At the r2SCAN meta-GGA level, the (110) surface of SrZn4 (space group I4/mmm) shows a work function φ of 3.61 eV.

At the r2SCAN meta-GGA level, the molybdenum arsenide Mo13As2 (space group I4/mmm) shows a total magnetic moment per atom of 0.00 Bohr magnetons per atom.

At the r2SCAN meta-GGA level, the (110) surface plane of calcium gallium nitride CaGaN (space group P4/nmm) shows a work function φ of 3.35 eV.

According to RPBE, the (111) L12 Ni3Ge surface (space group Pm-3m) (remark: on (111), nearest to Ni) has a dissociative adsorption barrier of gas-phase CO2 (RPBE) of 1.2 eV and a DFT-RPBE transition state energy for dissociative chemisorption of CO2 of 1.20 eV.

At the r2SCAN meta-GGA level, the (001) surface plane of strontium rhodium oxide SrRh2O4 (space group Pnma) shows a surface energy γ of 1.57 J m-2.

At the r2SCAN meta-GGA level, Yb6Nb13C18 (space group R-3) shows a K0 of 217 GPa.

At the r²SCAN+U level, the vanadium technetium oxide V3TcO6 (space group R3) shows an E_f of -2.27 eV per atom.

According to r²SCAN+rVV10, the (110) surface plane of barium gold oxide Ba2AuO3 (space group Immm) (another cut) (remark: perhaps lowered by a distortion) has a surface energy γ of 0.65 J m-2.

At the r²SCAN+U level, the beryllium vanadium oxide BeV2O6 (space group P43212) shows a volume increase of the Li-filled structure relative to the unfilled host of -16.8 %, an average lithium insertion voltage of 2.87 V, an E_hull of the Li-filled phase (that phase excluded from the hull) of 91 meV per atom, an inserted Li per f.u. of 1 and a mean binding energy of lithium atoms in the host's interstices of 2.87 eV.

According to evGW0, the calcium tin telluride CaSnTe2 (space group P4/mmm) has a calculated band gap Eg of 0.63 eV.

According to r²SCAN+U, the barium vanadium molybdenum oxide Ba6VMo5O24 (space group P-1) has a volume of 16.7 Å3/atom.

At the r²SCAN+D4 level, the lanthanum gallium carbide LaGaC6 (space group P6/mmm) shows a total magnetic moment per atom of 0.00 Bohr magnetons per atom.

At the an optimally tuned hybrid (PBE-based) level, W3TeS5 (space group Cmc21) shows a tuned amount of Fock exchange in the short range of 4.8 % and a mean-square spread of the Wannier orbital chosen for optimal tuning of 4.44 Å².

According to r²SCAN+rVV10, MgCdTe2 (space group I-42d) has an E_f of -0.77 eV per atom.

According to r2SCAN meta-GGA, Pt10As3Te17 (space group P1) has a shear modulus of elasticity of 28 GPa and a Young's modulus E of 70 GPa.

At the HSE06 hybrid DFT level, pirquitasite (SnZnAg2S4) (space group I-4) shows a calculated direct gap Eg^dir of 1.64 eV.

At the r²SCAN+rVV10 level, the strontium palladium oxide SrPdO3 (space group Pbca) shows a volume of 13.3 Å3/atom.

According to r2SCAN meta-GGA, the sodium calcium cobalt oxide NaCa3CoO6 (space group C2) has a calculated band gap Eg of 0.36 eV.

At the r2SCAN meta-GGA level, Mo4TlB4 (space group Immm) shows a shear modulus of elasticity of 111 GPa and a Young's modulus E of 273 GPa.

At the r²SCAN+rVV10 level, the calcium zinc arsenide Ca2ZnAs2 (space group Cmc21) shows a mass per unit volume of 4.19 g/cm^3, a ΔE vs. competing phases of -66 meV per atom and an atomization energy per atom of 3.61 eV per atom.

According to HSE06 hybrid DFT, the barium palladium selenide Ba2PdSe3 (space group Immm) has an E_f of -1.62 eV per atom.

At the r²SCANh level, the yttrium aluminum nitride YAl2N3 (space group Cmc21) shows a calculated direct gap Eg^dir of 3.50 eV, a calculated band gap in the presence of spin-orbit coupling of 3.32 eV, a mass per unit volume of 4.15 g/cm^3 and a ΔE vs. competing phases of 101 meV per atom.

According to a learned potential, on a structure that the potential relaxed and DFT didn't, the titanium silver nitride Ti2AgN (space group C2/m) has a V_MLIP (MLIP-relaxed geometry, not DFT-relaxed) of 13.51 Å3/atom, a MLFF formation energy E_form of the MLFF-optimised structure without DFT re-optimisation of -0.916 eV per atom and a machine-learned force field energy above the hull of competing phases (MLFF-optimised geometry, not optimised by DFT) of 84 meV per atom.

According to r2SCAN meta-GGA, warwickite-type ScMgBO4 has a mass per unit volume of 3.55 g/cm^3, a ΔE vs. competing phases of 16 meV per atom and an atomization energy per atom of 6.52 eV per atom. As measured, it has a density of 3.325 g/cm³ (warwickite, X-ray diffraction).